- CsKHCl (P4mm, #99), +1.2% uniaxial strain along [001]: GGA-PBEsol εs 6.3
- ordered Sc0.8Al0.2N (I4/mmm, #139): PET-OMAD-S (machine-learned potential) B0 199 GPa
- Y5AlP6 (P-6m2, #187): r²SCAN (remark: doubtful: it includes the strain energy of another functional's geometry) formation energy -1.33 eV per atom
- ordered MoSe1.75S0.25, free-standing 2D crystal, -1% biaxial strain in its plane: PW91 me* 0.95 m_0
- CsVBr3 (P6_3/mmc, #194): RPBE (remark: not the ground state) total magnetic moment per atom 0.60 μ_B/atom
- Re2Co4TlGa (R-3m, #166), on the lattice of Mn2Co4TlGa: GGA-PBEsol electronic density of states near the Fermi level (within about 0.2 eV) 1.219 states/eV per atom, spin polarization ratio near the Fermi energy -11.35 %, max. atomic spin moment ms 1.042 μB
- Pt3SSe5 (P3m1, #156), +1.5% biaxial strain in the (0001) plane: r²SCAN+rVV10 electronic density of states near the Fermi level (within about 0.2 eV) 0.178 states/eV per atom
- ordered Mg0.5Cd0.5F2 (Cmmm, #65), +3% biaxial strain in the (010) plane, other dimensions held: GGA-PBEsol (remark: without LO-TO splitting) highest phonon wavenumber at q = 0 (without LO–TO splitting) 452 cm-1